DFT results

compound, space group, theory, result
Sr5LaAg6, Immm, r²SCAN, Re(ε) at 633 nm -1.9; imaginary relative permittivity (2nk) at 633 nm 7.7
LaPdSi3, I4mm, r²SCAN, enthalpy of formation -0.7 eV per atom
ScInF6, R-3, r²SCAN, valence-band separation E_v1 − E_v2 0.00 eV
Tl2SeO4, P212121, r²SCAN, B/G ratio 2.66; longitudinal acoustic velocity 2.35 km/s; S-wave velocity V_S 1.17 km/s; average sound velocity 1.32 km/s; θ_Debye 147 K; minimal lattice thermal conductivity (k_min) 0.37 W/(m K)
BaCo2(AsO4)2, P-1, HSE06, calculated direct band gap 4.11 eV
YAgOSe, P4/nmm, r²SCAN, B_0 84 GPa
Sr3Pt4Ga4, Immm, r²SCAN, imaginary part of the interband dielectric function at 3 eV 7.3; imaginary part of the interband dielectric function at 5 eV 3.9
ZrRu4Zn2Ge, P4/mmm, r²SCAN, PDOS(E_F) of zirconium 4d orbitals per eV per atom of Zr 0.21; PDOS(E_F) of ruthenium 4d orbitals per eV per atom of Ru 1.17; PDOS(E_F) of zinc 3d orbitals per eV per atom of Zn 0.040; PDOS(E_F) of germanium 4s orbitals per eV per atom of Ge 0.005; PDOS(E_F) of germanium 4p orbitals per eV per atom of Ge 0.15